{"compound": "O_i near the o-Hf0.5Zr0.5O2(100)/a-SiO2 interface", "system": "0.2 Å into the orthorhombic Hf0.5Zr0.5O2 from interface 1, bonded to 1 Hf + 2 Zr at charge +1, bonded to 1 Hf + 2 Zr at charge -2", "method": "HISS", "remark": "one site in one model; a metastable level in HSE06; the defect moves or rebonds away from this site; the same calculation in HSE06 missed its lab check", "transition level above valence band of orthorhombic Hf0.5Zr0.5O2 (0/-1) [eV]": 3.37, "transition level above valence band of orthorhombic Hf0.5Zr0.5O2 (-1/-2) [eV]": 1.77}